r2SCAN ΔSCF run on amorphous InGaZnO4, O atom (neighbours Ga at 1.88 Å (which has 4 O), Ga at 1.95 Å (5 O), Zn at 2.03 Å (4 O), In at 2.14 Å (5 O)), defect-free, quenched sample 8 (remark: not checked against measurements; a learned potential made the glass) finished: ΔEB(O 1s) with respect to the pristine-film O average = 1.08 eV